Calculated properties

amorphous SiO₂ with 4.1 OH/nm², band of the antisymmetric deformation of CH3 bonded to N (mixed with the umbrella of CH3 bonded to N; 8 modes per cell) at the reacting site before the step O-H* + O-Hf(C5H5)(NMe2)2* → (O)2Hf(C5H5)(NMe2)* + HNMe2 (earlier: HfCp(NMe2)3 binds at O-H and loses NMe2 as HNMe2), simulation cell of 1.5 nm²
functional: r2SCAN+rVV10
remark: such values missed their lab check in r2SCAN+rVV10; one small patch, and a learned potential made the glass
harmonic wavenumber of the lowest mode in the band: 1442 cm⁻¹
highest harmonic normal-mode frequency within the band: 1504 cm⁻¹

3C-SiC in F-43m, Mg-for-Si substitution, defect charge -2, carrier-phonon scattering not included
functional: HSE06 (partly with r2SCAN force constants) + T-matrix and Boltzmann transport
remark: the same calculation in r2SCAN missed its lab check on dopants that give free carriers; the defect's scattering is probably a little low; may not be converged in the phonon mesh
lattice heat conductivity for 1 × 10¹⁷ defects per cubic centimetre at 300 K: 541 W m⁻¹ K⁻¹
phononic thermal conductivity at 300 K with 1 × 10¹⁸ defects per cubic centimeter: 535 W m⁻¹ K⁻¹
phonon thermal conductivity at 300 K and a defect density of 1 × 10¹⁹ cm⁻³: 495 W m⁻¹ K⁻¹
lattice thermal conductivity at 300 K for a defect concentration of 1 × 10²⁰ cm⁻³: 353 W m⁻¹ K⁻¹
κL at 300 K with 1 × 10²¹ defects/cm³: 185 W m⁻¹ K⁻¹

production of NH₂⁻ plus WF₂ by dissociative attachment of a free electron to vapor-phase WF₂(NH₂)
functional: ωB97M-V//ωB97X-D3(BJ)
remark: not checked against measurements; a ground state's spin is unsure
thermochemical threshold at 0 K: 3.06 eV

single Sc atom on suspended single-layer 1T-ZrS₂ with one V_S in the top face
functional: RPBE on r2SCAN+rVV10 geometries
remark: the same calculation in r2SCAN+rVV10 missed its lab check; may not be converged
saddle-point energy for passing through, measured from the free-atom limit: -2.48 eV
saddle-point energy for permeation through the sheet, relative to an adatom on the pristine sheet: 1.92 eV

SiO₂/Si(001) interface with a nearby oxygen vacancy, 0.0 Å into the Si from interface 1, total charge +1, reaction: Si-H-Si → Si-Si + H on a nearby anion
functional: DFT-r2SCAN
remark: one path at one site in one model; more than one step, with one saddle converged; not checked against measurements
forward barrier height: 1.50 eV
reverse activation energy: 1.08 eV

amorphous indium gallium zinc oxide with an atomic ratio of In:Ga:Zn = 2:1:1, O atom (of a hydroxyl; neighbours Ga at 1.93 Å (which has 5 O), In at 2.08 Å (6 O); H at 0.979 Å; 0.98 Å from the defect) at interstitial H (charge -1; as a hydroxyl; nearest metals Ga at 2.4 Å, In at 2.7 Å, In at 2.9 Å, Zn at 2.9 Å and In at 3.1 Å)
functional: DFT-r2SCAN
remark: not checked against measurements; a learned potential made the glass; the structure isn't a minimum in HSE06; it may ionize in a larger cell; metals trap two of the electrons, and in HSE06 such forms are almost never as stable as charge +1; includes a lasting rearrangement of the glass; without the cell's charged background, about 0.2 eV higher per unit of positive charge; with the core hole its sign may differ
initial-state O 1s core-level binding energy shift relative to the O average in the defect-free film: 0.22 eV
initial-state contribution to the O 1s binding energy shift, referenced to the same atom with no defect present: 0.75 eV

a-Si₃N₄ with 4.3 NH₂/nm² and 4.3 NH/nm², trimethoxy(phenyl)silane adsorbed, supercell area of 1.16 nm²
functional: r2SCAN+rVV10
remark: not checked against measurements; one patch of a glass that a learned potential made; the reference surface relaxed to a lower form; the slab has a lower form
E_ads of the molecule (negative = bound): -0.99 eV

F on O's site in amorphous In-Ga-Zn oxide (In:Ga:Zn = 1:1:2), at an O site originally bonded to Ga at 1.82 Å, Zn at 1.96 Å, Zn at 1.97 Å, Fermi level at the conduction band minimum, against ½F2 and ½O2
functional: DD-PBE0
remark: a learned potential made the glass; not checked against measurements; one site in one model
formation energy of the defect in the +1 charge state: -0.25 eV
formation energy of the defect in the -1 charge state: 0.93 eV